Computed values

Compound  System  Theory  Remark  Change in work function after coating (Δφ) [eV]
pristine (110) facet of Mo  ordered monolayer of the alkyne C10H18 (R-C≡CH → RCC* + ½ H2, R = octyl), Γ = 3.58 molecules nm⁻², 1/cell  BEEF-vdW on rev-vdW-DF2 geometries  this kind of calculation missed its lab check; such changes were mostly too negative  -0.74
bare Cu(111)  ordered monolayer of the phosphonic acid C10H6F17O3P (R-PO(OH)2 → RPO3H* + ½ H2, R = 1H,1H,2H,2H-perfluorodecyl), 2.6 molecules per nm², 1 per cell  optB88-vdW on rev-vdW-DF2 geometries  this kind of calculation missed its lab check; such changes were mostly too negative; noisy by about 0.05 eV  -0.87